## L12 Ni3Sn, Ir replacing Ni (Ir_Ni), 4.17% Ir-doped
r2SCAN results
a-axis length: 3.703 Å
mean dopant–neighbour distance over the 12 closest atoms: 2.655 Å
relative change in volume per atom: 1.252 %

## CoPdGe4 (cobalt palladium germanide) (R-3m), Ga replacing Co (Ga_Co), 1 in every 4 substituted
r2SCAN results
a-axis length: 4.047 Å
lattice constant c: 21.54 Å
mean dopant–neighbour distance over the 8 closest atoms: 2.632 Å
relative change in volume per atom: 4.132 %